{"compound": "NH₂-terminated α-cristobalite SiO₂(101) (4.9 NH₂/nm²)", "system": "(dimethylamino)trimethylsilane adsorbed, 1.63 nm² supercell", "method": "transition-state theory on HSE06-D3(BJ)//r2SCAN+rVV10", "remark": "not checked against measurements; the slab has a lower form; the surface is metastable, as it has a lower form", "Arrhenius activation energy of molecular desorption (250 °C) [eV]": 0.60, "log10 of the rate constant of molecular desorption in s⁻¹ (150 °C)": 9.9, "log10 of the rate constant of molecular desorption in s⁻¹ (250 °C)": 11.3, "log10 of the rate constant of molecular desorption in s⁻¹ (350 °C)": 12.2, "log10 of the rate constant of molecular desorption in s⁻¹ (450 °C)": 12.8}